First-principles data

Compound & Symmetry & Theory & Result \\
\hline
rhombohedral Li4Y3ScTe8 & R-3m, no. 166 & r²SCAN+rVV10 & average Bader volume of Li 4.3 Å³; average Bader volume of Y 16.1 Å³; average Bader volume of Sc 12.1 Å³; average Bader volume of Te 45.9 Å³ \\
monoclinic Rb2LaPaSe4 & P2/m, no. 10 & r²SCAN+rVV10 & average Bader volume of Rb 28.6 Å³; average Bader volume of La 22.6 Å³; average Bader volume of Pa 23.5 Å³; average Bader volume of Se 38.9 Å³ \\
tetragonal Sc2PtAl8 & P4/mmm, no. 123 & r2SCAN & average Bader volume of Sc 11.6 Å³; average Bader volume of Pt 38.8 Å³; average Bader volume of Al 15.9 Å³ \\
orthorhombic ScCoAl4 & Cmcm, no. 63 & r2SCAN & average Bader volume of Sc 11.9 Å³; average Bader volume of Co 28.5 Å³; average Bader volume of Al 13.8 Å³ \\
tetragonal Tl2AgCuCl6 & I4/mmm, no. 139 & r²SCAN+U+rVV10 & average Bader volume of Tl 30.1 Å³; average Bader volume of Ag 15.4 Å³; average Bader volume of Cu 10.2 Å³; average Bader volume of Cl 25.6 Å³ \\
LiCr2PaO8 & I-4m2 & r2SCAN & average Bader volume of Li 3.7 Å³; average Bader volume of Cr 7.5 Å³; average Bader volume of Pa 15.0 Å³; average Bader volume of O 14.9 Å³ \\
monoclinic Rb3LiTh2Te6 & C2/m, no. 12 & r²SCAN+rVV10 & average Bader volume of Rb 30.0 Å³; average Bader volume of Li 4.8 Å³; average Bader volume of Th 24.2 Å³; average Bader volume of Te 52.9 Å³ \\
monoclinic CoRhIr2 & Cm, no. 8 & r2SCAN & average Bader volume of Co 9.9 Å³; average Bader volume of Rh 13.4 Å³; average Bader volume of Ir 15.1 Å³ \\
orthorhombic Zr3Ni & Cmcm, no. 63 & r2SCAN & average Bader volume of Zr 19.7 Å³; average Bader volume of Ni 20.6 Å³ \\
YMgAlGe2 & P3m1 & r2SCAN & average Bader volume of Y 16.5 Å³; average Bader volume of Mg 6.3 Å³; average Bader volume of Al 11.4 Å³; average Bader volume of Ge 37.3 Å³ \\
Mn2RuIr6 & P-1 & r2SCAN & average Bader volume of Mn 9.3 Å³; average Bader volume of Ru 13.2 Å³; average Bader volume of Ir 15.6 Å³ \\
monoclinic Cs3AcPu2Se6 & C2/m, no. 12 & r²SCAN+rVV10 & average Bader volume of Cs 38.9 Å³; average Bader volume of Ac 26.0 Å³; average Bader volume of Pu 22.3 Å³; average Bader volume of Se 39.2 Å³ \\